Simulation summary

According to r2SCAN+rVV10, a vacuum-separated HfO2 (100) slab containing 4 cation planes and constructed from the non-centrosymmetric orthorhombic structure (space group Pca2_1) (c as the polar axis, unpassivated) (remark: this method missed its lab check) has a cation interlayer relaxation Δd_1,2 vs. bulk (counted from the surface inward, top and bottom averaged) of 1.9 % and a cation interlayer relaxation Δd_2,3 vs. bulk (counted from the surface inward, top and bottom averaged) of 2.1 %.
According to r2SCAN+rVV10, a free-standing (100) film of 6 cation layers cut from monoclinic (P21/c) Hf0.5Zr0.5O2 (Hf and Zr in alternate planes, with 2 × (O replaced by 2 F) on each face per 27 Å² cell) (remark: not checked against measurements) has a cation interlayer relaxation Δd_1,2 vs. bulk (counted from the surface inward, top and bottom averaged) of 11.9 %, a cation interlayer relaxation Δd_2,3 vs. bulk (counted from the surface inward, top and bottom averaged) of -1.1 % and a cation interlayer relaxation Δd_3,4 vs. bulk (counted from the surface inward, top and bottom averaged) of 2.5 %.
According to r2SCAN+rVV10, a vacuum-separated ZrO2 (101) slab containing 4 cation planes and constructed from the non-centrosymmetric orthorhombic structure (space group Pca2_1) (c as the polar axis, unpassivated) (remark: this method missed its lab check) has a percent change in the distance between cation planes 1 and 2 with respect to the bulk (counting from the positively polarized surface) of -26.8 %, a percent change in the distance between cation planes 2 and 3 with respect to the bulk (counting from the positively polarized surface) of 17.0 % and a percent change in the distance between cation planes 3 and 4 with respect to the bulk (counting from the positively polarized surface) of -16.1 %.